Simulation summary

r2SCAN+rVV10 run on potassium magnesium tin oxide K2Mg5SnO8 (R-3m) finished: V/N = 11.2 Å3/atom
r2SCAN+rVV10 run on cesium sodium copper arsenide Cs3Na2CuAs2 (P6_3/mmc) finished: V/N = 34.0 Å3/atom
r2SCAN+rVV10 run on CuLi2SbSe4 (I-42m) finished: V/N = 23.6 Å3/atom
DFT (r2SCAN) run on Mn-Co-Ni-Pt compound Mn8CoNiPt6 (Cmcm) finished: V/N = 14.1 Å3/atom
DFT (r2SCAN) run on Cu7Se4 (P-1) finished: V/N = 18.5 Å3/atom
r2SCAN+rVV10 run on rubidium barium oxide Rb2Ba4O5 (P-3m1) finished: V/N = 22.5 Å3/atom
r2SCAN+rVV10 run on Sc4CsO2N3 (P6_3/mmc) finished: V/N = 13.1 Å3/atom
r2SCAN+rVV10 run on TcBe8Hg30PbSe40 (P1) finished: V/N = 26.1 Å3/atom